Simulation summary

We ran r²SCAN on the (021) surface of Gd3Os (Pnma) and found that its surface energy is 1.1 J m⁻².
We ran r²SCAN on a (103)-oriented surface of ScTi2N3 (Immm, no. 71) and found that its surface energy is 1.4 J m⁻².